Simulation summary

Crystal; Case; Method; Remark; Result
α-cristobalite SiO2(101) with 4.9 single silanols per nm²; "C atom (in a molecule with no bond to the surface; bonded to 3 H and N; one of 3 alike) of intact adsorbed AlH3(NMe3), coverage 0.61 per nm²"; HSE06 ΔSCF on r2SCAN+rVV10 geometries; not checked against measurements; core-level C 1s binding-energy shift (relative to C bonded to 3 H and N in gaseous AlH3(NMe3)) -0.02 eV
fluorinated (-111) surface of monoclinic HfO2 with 18.3 F atoms per nm²; "C atom (bonded to 3 F and C; one of 2 alike) of intact adsorbed hexafluoroacetylacetone (enol), at a coverage of 0.76/nm²"; PBEsol ΔSCF on r2SCAN+rVV10 geometries; "not checked against measurements; the surface is metastable, as it has a lower form; a bond of the surface opens"; C 1s binding energy shift referenced to gas-phase 1,1,1,5,5,5-hexafluoro-2,4-pentanedione (C bonded to 3 F and C), mean over 2 such atoms -0.33 eV